{"compound": "Rh5Sn", "space_group": "C2/m", "system": "(010) surface, 5.8 Å film", "method": "LDA", "work function Φ [eV]": 5.25}
{"compound": "SrScAs", "space_group": "P4/nmm", "system": "neutral Sc-on-As antisite, 48-atom cell", "method": "HSE06", "density of states within about 0.4 eV of the Fermi energy [states/eV per atom]": 0.636}
{"compound": "AlGaPAs", "space_group": "I-4m2", "method": "HSE06", "calculated bandgap [eV]": 0.00}
{"compound": "tungsten molybdenum vanadium sulfide (WMo₂VS₈)", "space_group": "P6̄m2, #187", "system": "neutral O at an interstitial site (Oᵢ), 36 atoms/cell", "method": "PBEsol+DMFT", "maximum PM-phase persistent d-shell moment [μ_B]": 0.496, "largest instantaneous d-shell moment m_inst [μ_B]": 1.822}
{"compound": "magnesium palladium antimonide (MgPd₂Sb)", "space_group": "Fm3̄m, #225", "system": "(110) face, 11.4 Å slab", "method": "r2SCAN", "work function Φ [eV]": 4.29}
{"compound": "MnCo2Al3", "space_group": "P4/mmm", "method": "PET-OMat-S (machine-learned potential)", "remark": "without LO-TO splitting", "top zone-centre optical mode [cm⁻¹]": 389}
{"compound": "lead tin selenide (Pb₄SnSe₅)", "space_group": "R3̄m, #166", "system": "substitutional S on the Se site (S_Se) (site 2 of 3), 20% S substitution", "method": "HSE06", "cell parameter a [Å]": 4.313, "lattice parameter c [Å]": 52.85, "avg. dopant–NN distance (6 neighbors) [Å]": 3.002, "per-atom volume change ΔV/V0 [%]": -1.992}
{"compound": "ordered MgSn₀.₅Ge₀.₅N₂", "space_group": "Pc, #7", "method": "PBEsol", "calculated bandgap [eV]": 1.80}
{"compound": "NbGa", "space_group": "I41/amd", "system": "(001) surface, 9.8 Å film", "method": "LDA", "remark": "doubtful", "work function Φ [eV]": 4.13}
{"compound": "scandium gallium aluminum nitride (Sc₂Ga₃AlN₆)", "space_group": "C2/m, #12", "method": "r2SCAN", "volume [A^3/atom]": 9.9}
{"compound": "SnGeSe4", "space_group": "P-42c", "method": "PBEsol", "average electron effective mass [m₀]": 0.11}
{"compound": "CdI2-type SiS2", "space_group": "P-3m1", "system": "Zn substituting for Si, 1 in 9", "method": "rev-vdW-DF2", "substitutional energy [eV]": 1.97}
{"compound": "Hf-Ru-Al compound Hf₂RuAl₃", "space_group": "R3̄m, #166", "system": "neutral Al-on-Ru antisite defect (Al_Ru), 24 atoms/cell", "method": "HSE06", "density of states within about 0.4 eV of the Fermi energy [states/eV per atom]": 0.480}
{"compound": "ordered PtS₁.₂₅Te₀.₇₅", "space_group": "Pm, #6", "method": "LDA", "density of states within about 0.4 eV of the Fermi energy [states/eV per atom]": 0.298}
{"compound": "strontium titanate(010) slab", "space_group": "P2₁/m, #11", "system": "3.8 Å slab", "method": "HSE06", "average nearest-neighbour interatomic distance [Å]": 1.878, "slab thickness d between the centres of the outermost atoms [Å]": 2.224, "min. internuclear distance [Å]": 1.713}
{"compound": "gold antimonide (Au₈Sb)", "space_group": "I4/mmm, #139", "system": "(100) face, 8.9 Å slab", "method": "r2SCAN", "average nearest-neighbour interatomic distance [Å]": 2.784, "slab thickness d between the centres of the outermost atoms [Å]": 7.147, "min. internuclear distance [Å]": 2.740}
{"compound": "A15 IrTi₃", "system": "substitutional Co on the Ti site (Co_Ti), substituted fraction x = 1/24", "method": "PBEsol", "density of states within about 0.4 eV of the Fermi energy [states/eV per atom]": 1.217}
{"compound": "gold indium telluride (AuInTe₂)", "space_group": "P2₁, #4", "system": "(100) face, 6.8 Å slab", "method": "HSE06", "calculated smallest valence-to-conduction band gap at the same k-point [eV]": 1.771}
{"compound": "Ba-Au-Zn-Sn compound Ba₂Au₃Zn₄Sn", "space_group": "C222, #21", "system": "neutral Zn-on-Au antisite defect (Zn_Au) (4-fold site), 30 atoms/cell", "method": "r2SCAN", "density of states within about 0.4 eV of the Fermi energy [states/eV per atom]": 0.461}
{"compound": "Ti-Sn compound Ti₃Sn", "space_group": "Pm3̄m, #221", "system": "substitutional Bi on the Ti site (Bi_Ti), substituted fraction x = 1/24", "method": "LDA", "density of states within about 0.4 eV of the Fermi energy [states/eV per atom]": 1.399}
{"compound": "La2AsSb", "space_group": "P4/mmm", "system": "(110) surface, 15.7 Å film", "method": "r²SCAN+D3(BJ)-ATM", "density of states within about 0.2 eV of the Fermi energy [states/eV per atom]": 0.059}
{"compound": "TeSeO₄", "space_group": "Pmc2₁, #26", "method": "rev-vdW-DF2", "hole eff. mass (directional harmonic avg.) [m₀]": 2.150, "median photon energy hν for optical transitions [eV]": 5.912}
{"compound": "ScCl₂Br", "space_group": "C2/m, #12", "method": "LDA (VWN)", "calculated bandgap [eV]": 3.05}
{"compound": "Sc-Pd-Ga compound Sc₃Pd₂Ga₄", "space_group": "P6̄, #174", "method": "MS-PBEl", "density of states within about 0.4 eV of the Fermi energy [states/eV per atom]": 0.369}